Simulation summary

DFT-r2SCAN predicts that TiAlLiO$_4$ (#74) has a net magnetic moment μ of 0.0 μ_B/atom. DFT-r2SCAN predicts that V$_2$As$_4$O$_{15}$ (#4) has a net magnetic moment μ of 0.0 μ_B/atom. DFT-r2SCAN predicts that ScY$_3$O$_6$ (#206) has a net magnetic moment μ of 0.0 μ_B/atom. r2SCAN+rVV10 predicts that Rb2Se3 (Cmc21) has a net magnetic moment μ of 0.0 μ_B/atom. r2SCAN+rVV10 predicts that Bi$_2$InAuCu$_2$ (#63) has a net magnetic moment μ of 0.0 μ_B/atom. r2SCAN+rVV10 predicts that Sr2CdIn3 (Cm) has a net magnetic moment μ of 0.0 μ_B/atom. DFT-r2SCAN predicts that Ni$_3$Sc$_2$Si$_4$ (#64) has a net magnetic moment μ of 0.0 μ_B/atom. DFT-r2SCAN gives Hg$_3$OCl$_4$ (#198) a net magnetic moment μ of 0.0 μ_B/atom. r2SCAN+rVV10 predicts that Zn$_2$PdTi$_3$ (#99) (remark: the magnetic order is undecided) has a net magnetic moment μ of 0.0 μ_B/atom. DFT-r2SCAN predicts that Ag$_2$NaSbO$_4$ (#91) has a net magnetic moment μ of 0.0 μ_B/atom. DFT-r2SCAN predicts that TaMnIr2 (P4/mmm) has a net magnetic moment μ of 0.0 μ_B/atom. DFT-r2SCAN gives Ni$_2$Sc$_3$ (#148) a net magnetic moment μ of 0.0 μ_B/atom. r2SCAN+U gives V$_{16}$Zn$_{15}$YO$_{48}$ (#1) (remark: the magnetic order is undecided) a net magnetic moment μ of 0.2 μ_B/atom. DFT-HSE06 predicts that WZnMg$_2$O$_6$ (#146) has a net magnetic moment μ of 0.0 μ_B/atom. r2SCAN+rVV10 gives Nd$_4$AsTe$_3$ (#65) (remark: 4f moments left out) a net magnetic moment μ of 0.0 μ_B/atom. r2SCANh predicts that SnGe$_7$Si$_{16}$S$_{48}$ (#5) has a net magnetic moment μ of 0.0 μ_B/atom.